tetragonal ZrMn₂Pd₉ (P4/mmm) by PBEsol+DMFT => maximum dynamically screened moment of a d shell in the paramagnetic state 4.060 μB, largest instantaneous d-shell magnetic moment 4.145 μB
orthorhombic CrAs₂ (Pnn2) by PBEsol+DMFT => maximum dynamically screened moment of a d shell in the paramagnetic state 2.639 μB, largest instantaneous d-shell magnetic moment 3.011 μB
tetragonal MnAu₄CuGa₂ (P4/mmm) by PBEsol+DMFT (remark: not the ground state) => maximum dynamically screened moment of a d shell in the paramagnetic state 3.736 μB, largest instantaneous d-shell magnetic moment 3.843 μB
Ba2MnN3 (P-1), on the lattice of Ca2MnN3 by PBEsol+DMFT => maximum dynamically screened moment of a d shell in the paramagnetic state 0.248 μB, largest instantaneous d-shell magnetic moment 1.805 μB, quasiparticle mass enhancement 1.245
triclinic C₁₆Co₂F₂₄Se₈ (P-1), at the lattice parameters of C₁₆Co₂F₂₄S₈ by PBEsol+DMFT => maximum dynamically screened moment of a d shell in the paramagnetic state 0.286 μB, largest instantaneous d-shell magnetic moment 1.355 μB
NbAg5Zn4 (P4/mmm) by PBEsol+DMFT => maximum dynamically screened moment of a d shell in the paramagnetic state 0.178 μB, largest instantaneous d-shell magnetic moment 1.795 μB, quasiparticle mass enhancement 1.067
tetragonal Co₄Cu₃ (I4/mmm), -2% uniaxial strain parallel to [100] by PBEsol+DMFT => maximum dynamically screened moment of a d shell in the paramagnetic state 0.808 μB, largest instantaneous d-shell magnetic moment 1.604 μB, quasiparticle mass enhancement 2.314
trigonal PtSn₂V₂S₁₀ (P-3m1) by PBEsol+DMFT => maximum dynamically screened moment of a d shell in the paramagnetic state 0.966 μB, largest instantaneous d-shell magnetic moment 1.930 μB, quasiparticle mass enhancement 1.881
Sr2Ni4Si3 (I-4m2), on the lattice of Sr2Pt4Si3 by PBEsol+DMFT => maximum dynamically screened moment of a d shell in the paramagnetic state 0.219 μB, largest instantaneous d-shell magnetic moment 0.989 μB, quasiparticle mass enhancement 1.514
hcp Ti, ε_biax = +0.5% in the (11-20) plane by PBEsol+DMFT => maximum dynamically screened moment of a d shell in the paramagnetic state 0.158 μB, largest instantaneous d-shell magnetic moment 1.680 μB, quasiparticle mass enhancement 1.218
tetragonal MoMn₂Al₅ (I4/mmm), -3% uniaxial strain parallel to [100] by PBEsol+DMFT => maximum dynamically screened moment of a d shell in the paramagnetic state 2.285 μB, largest instantaneous d-shell magnetic moment 2.780 μB
tetragonal AgCo₂AlTe₄ (I-42m) by PBEsol+DMFT (remark: not the ground state) => maximum dynamically screened moment of a d shell in the paramagnetic state 1.091 μB, largest instantaneous d-shell magnetic moment 1.687 μB, quasiparticle mass enhancement 2.585
tetragonal MnCo₂Ni₉ (I4/mmm), I4/mmm ordering, 56% unlike pairs by PBEsol+DMFT => maximum dynamically screened moment of a d shell in the paramagnetic state 3.520 μB, largest instantaneous d-shell magnetic moment 3.681 μB
trigonal Fe₅Pb (P-3m1), at the lattice parameters of Fe₅Ge by PBEsol+DMFT => maximum dynamically screened moment of a d shell in the paramagnetic state 2.229 μB, largest instantaneous d-shell magnetic moment 2.537 μB
hexagonal Ru₆Ge₂Si (P-62m) by PBEsol+DMFT => maximum dynamically screened moment of a d shell in the paramagnetic state 0.214 μB, largest instantaneous d-shell magnetic moment 1.549 μB, quasiparticle mass enhancement 1.246
rhombohedral CrB₃ (R-3m) by PBEsol+DMFT => maximum dynamically screened moment of a d shell in the paramagnetic state 0.182 μB, largest instantaneous d-shell magnetic moment 1.847 μB, quasiparticle mass enhancement 1.196